When Al2NP (P3m1, No. 156) is calculated with PET-OMat-S (machine-learned potential), the bulk elastic modulus is 113 GPa.